{"formula": "decomposition of WO2Cl2* to WO2Cl* + Cl* over silicon-terminated tetragonal WSi2(112) with preadsorbed oxygen (12.1 atoms/nm²)", "case": "A = 1.24 nm²", "xc": "rev-vdW-DF2", "remark": "the saddle has no imaginary mode on a rigid slab; the surface itself rearranges; the layer rearranges into a higher form than its reference, and a lower one may exist; may include a further rebuilding of the surface", "r(W···Cl) of the scissile bond in the transition structure [Å]": 3.46, "net atomic Bader charges summed over the adsorbate in the transition state [e]": -2.45, "ZPE correction to Ea,fwd [eV]": 0.00}